When the (10-10) facet of Ru3Sc3Ge2Si [P-62m] (thickness t = 17.9 Å) is calculated with vdW-DF2, the E_vac − EF is 4.3 eV. We ran HISS on a (101) film of Ti2La3N6 (≈8-Å-thick layer with the outermost Ti substituted by V, indices in the ordered crystal's lattice basis) and found that its E_vac − E_CBM is 3.0 eV. We ran BLYP on the (100) facet of Mg2Si [P4/nmm] (thickness t = 8.3 Å) and found that its density of states N(E) averaged over approximately EF ± 0.2 eV is 0.176 states/eV per atom. We ran DFT-HSE06 on the (11-20) facet of InZnRhSr [R3m] (thickness t = 4.4 Å) and found that its calculated Eg is 0.0 eV. When the point defect Te_Sb in SnCsSb [P63mc] (1/8 substitution) is calculated with PBEsol+D3(BJ) (remark: doubtful: it includes the strain energy of another functional's geometry), the ΔE_sub is 0.0 eV. We ran r2SCAN+D3(BJ) on the point defect Sc_Pt (site 3 of 3) in tetragonal AlPt3 [P4/mbm] (1/24 substitution) (remark: doubtful: a label or description may not fit the structure that was computed) and found that its ΔE_sub is -2.3 eV. We ran PBE0-1/3 on BiCuTe3 [Cmc21] and found that its calculated Eg is 1.7 eV. We ran DFT-r2SCAN on a neutral O interstitial in Sr2FeAs2O6 [C2/m] (33-atom cell) and found that its net μ_spin per cell is 12 Bohr magnetons and its maximum local spin moment is 3.503 Bohr magnetons. When the point defect I_Se (next to 6 Ge) in Sn2Ge5Se2Te5 [Cm] (1/6 substitution) is calculated with MS2 (remark: doubtful: it includes the strain energy of another functional's geometry), the ΔE_sub is 0.9 eV. We ran DFT-PBEsol on SnZrO4 [C2/c] and found that its V/N is 11 Å³ per atom. We ran DFT-PBEsol on the (001) surface of UPt [Cmcm] (9.9 Å film) and found that its magnetic moment is 0.7 μB per atom. When the point defect Si_Sn in Sn2Pd4Ca3 [C2/m] (1/8 substitution) is calculated with GAM (remark: doubtful), the density of states N(E) averaged over approximately EF ± 0.4 eV is 0.492 states/eV per atom. When Sc6As5Te [C2/m] is calculated with DFT-r2SCAN, the lattice parameter along the a axis is 6.798 Å, the b is 11.75 Å and the lattice parameter c is 6.790 Å. We ran DFT-HSE06 on the (100) surface of Fe3Pt2Ni [C2/m] (12.8 Å film) (remark: doubtful: it includes the strain energy of another functional's geometry) and found that its surface energy σ is 1.4 J m⁻². When the point defect Zr_V in B2 RuV [Pm-3m] (1/16 substitution) is calculated with DFT-r2SCAN, the density of states N(E) averaged over approximately EF ± 0.4 eV is 1.448 states/eV per atom. We ran DFT-r2SCAN on Sn3InNi2 [P42/mcm] and found that its lattice parameter along the a axis is 6.187 Å, its lattice parameter c is 6.208 Å, its crystallographic density Dx is 8.223 g cm⁻³, its average nearest-neighbour interatomic distance is 2.672 Å and its average distance from Sn to its 4 nearest neighbors is 2.672 Å. We ran DFT-r2SCAN on Cd substituting for Zn (next to 4 Te) in HgZnSeTe [P-4m2] (1 in 8) and found that its ΔE_sub is 0.1 eV. We ran PET-OMat-S (machine-learned potential) on La2Pd3Zn6 [P-62m] and found that its bulk elastic modulus is 71 GPa. We ran MS-PBEl on a sheet of Sn3S4Se2 (remark: doubtful) and found that its E_vac − E_CBM is 4.9 eV. We ran optB86b-vdW on a (11-20) film of CdInPSe (about 8 Å thick (on the ordered crystal's own axes), with As for the outermost P) and found that its calculated Eg is 1.2 eV. When a sheet of Ta3TeI7 [P63mc] (2 layers thick) is calculated with HSE06+D3(BJ) (remark: doubtful), the average electron effective mass is 1.33 mₑ. We ran MS-PBEl on the (110) facet of NbK3O2S2 [Fmm2] (thickness t = 17.2 Å) (remark: doubtful: it includes the strain energy of another functional's geometry) and found that its surface energy σ is 0.2 J m⁻². We ran DFT-PBEsol on the point defect In_Ca in MnCaF5 [C2/c] (1/4 substitution) (remark: not the ground state) and found that its net μ_spin per cell is 17 Bohr magnetons and its maximum local spin moment is 3.580 Bohr magnetons. When Te2Se [R3m] is calculated with DFT (LDA) (remark: doubtful: the gap is so narrow that the bands may be inverted), the hole effective mass (harmonic mean over directions) is 0.227 mₑ. When a neutral Rh vacancy in RhAg7 [Fm-3m] (32-atom cell) is calculated with DFT-PBEsol, the density of states N(E) averaged over approximately EF ± 0.4 eV is 0.430 states/eV per atom. We ran DFT-HSE06 on a neutral Bi-on-Y antisite in Y4Bi3 [I-43d] (28-atom cell, Y-rich) (remark: doubtful: it includes the strain energy of another functional's geometry) and found that its E_form is 3.5 eV. When the (001) surface of ZrCo4Ge6 [I-42m] (4.3 Å film) is calculated with N12, the density of states N(E) averaged over approximately EF ± 0.2 eV is 0.639 states/eV per atom. We ran DFT-PBEsol on YFrO2 [P63/mmc] and found that its enthalpy of formation is -2.6 eV per atom. We ran PET-OMat-S (machine-learned potential) on the point defect Sn_Hf (site 2 of 3) in TiHf3S8 [P2] (1/6 substitution) and found that its ΔE_sub is 3.8 eV. When a (100) film of V3Ga2 (about 10 Å thick, with Zn for the outermost Ga) is calculated with PBEsol+DMFT, the maximum PM-phase persistent d-shell moment is 0.963 Bohr magnetons, the max. instantaneous d moment is 2.265 Bohr magnetons and the quasiparticle mass enhancement is 1.524. When the point defect Al_Sn (site 2 of 2) in Sn3Ru4Sc [I4/mmm] (1/12 substitution) is calculated with HISS, the density of states N(E) averaged over approximately EF ± 0.4 eV is 0.176 states/eV per atom. When Zn2IrTi [F-43m] is calculated with DFT-HSE06, the density of states N(E) averaged over approximately EF ± 0.2 eV is 0.587 states/eV per atom and the average vF is 4.267 10⁵ m/s.